First-principles data

| Formula | Space group | Case | Functional | Remark | Result | observed |
|---|---|---|---|---|---|---|
| monoclinic In2Al3P4Sb | Cm | - | HSE06 | - | computed Eg^dir 2.043 eV | - |
| trigonal BeCdHgTe3 | P3m1 | - | M06-2X | - | computed Eg^dir 3.525 eV | - |
| rhombohedral cesium tin fluoride (CsSnF3) | R3c | at the lattice parameters of CsPbF3 | HSE06@PBE | - | computed Eg^dir 4.370 eV | - |
| monoclinic C4H9N7 | P21/m | at 8 GPa | rev-vdW-DF2 | - | computed Eg^dir 4.141 eV | - |
| rhombohedral zinc zirconate (ZnZrO3) | R3c | - | HSE06 | - | computed Eg^dir 5.541 eV | - |
| monoclinic Mg3SnSi2O8 | C2/m | (100) biaxial strain, ε = +1% | r²SCAN | - | computed Eg^dir 2.877 eV | - |
| tetragonal In2Al4P3Sb3 | P-4m2 | at the lattice parameters of Ga2Al4P3Sb3 | LAK | - | computed Eg^dir 1.077 eV | - |
| Ga2Se3 | P61 | on the lattice of Ga2S3 | r²SCAN | - | computed Eg^dir 1.588 eV | unstrained Ga2Se3 (α, sphalerite, F-43m): smallest direct gap = 2.1 eV |
| rhombohedral PbCdSTe | R3m | at 0.5 GPa | optPBE-vdW | doubtful: the gap is so narrow that the bands may be crossed or inverted | computed Eg^dir 0.568 eV | - |
| trigonal KYZnCl6 | P312 | - | BEEF-vdW | - | computed Eg^dir 4.189 eV | - |
| PbGeO3 | Pmmn | - | r²SCANh | - | computed Eg^dir 3.860 eV; median energy of optical transitions 8.080 eV | - |
| tetragonal LuInH4F2 | I4/mmm | - | HSE12s | - | computed Eg^dir 4.405 eV | - |
| triclinic Be2AlGaSi2N6 | P1 | - | HSE06 | - | computed Eg^dir 6.144 eV; reciprocal of the direction-averaged inverse hole effective mass 0.819 m0 | - |
| tetragonal Ba2CdO3 | I4/mmm | at the lattice parameters of Sr2CdO3 | HSE06 | - | computed Eg^dir 3.897 eV | - |
| tetragonal SrLa2Te2F4 | I4/mmm | uniaxial strain ∥ [001]: +2% | HSE12s | - | computed Eg^dir 1.319 eV | - |
| trigonal CsRbCdFeH6 | P3m1 | - | r²SCAN | - | computed Eg^dir 2.023 eV | - |
| monoclinic Cd2Pb8Se3STe6 | Pm | - | SCAN0 | doubtful: the cells may differ in a second way, such as a distortion that only some of them made, so their differences needn't come from the stated change | computed Eg^dir 2.070 eV | - |
| rhombohedral Co4Sb4SeS3 | R3 | at the lattice parameters of Ir4Sb4SeS3 | rSCAN | - | computed Eg^dir 0.977 eV | - |
| triclinic C4H5IN2O | P-1 | -4.5% (010) biaxial strain, out-of-plane dimension fixed | HSE06+D3 | - | computed Eg^dir 4.898 eV; strain-induced change in total energy 6.470 meV per atom; average in-plane stress (σxx + σyy)/2 (tensile > 0) -1.805 GPa | - |
| TiPt2S2Se4 | Cm | on the lattice of ZrPt2S2Se4 | r²SCAN+D3(BJ) | - | computed Eg^dir 0.764 eV | - |
| ScGe2SbTe5 | P3m1 | +1% biaxial strain in the (0001) plane | evGW0@PBEsol | - | computed Eg^dir 0.669 eV | - |
| C12H4F4I2O2 | P-1 | - | rVV10 | - | computed Eg^dir 0.981 eV | - |
| tetragonal barium thioaluminate (BaAl2S4) | I422 | - | vdW-DF2 | - | computed Eg^dir 3.473 eV | BaAl2S4 (cubic, Pa-3): band gap = 4.1 eV |
| monoclinic arsenic monoselenide (AsSe) | P21/c | uniaxial strain ∥ [010]: -1% | HSE06+D3(BJ) | - | computed Eg^dir 2.139 eV | - |